DFT results

EAM (force field) run on tetragonal TaPt6Al in #123 (remark: without LO-TO splitting) finished: top zone-centre optical mode = 261 cm-1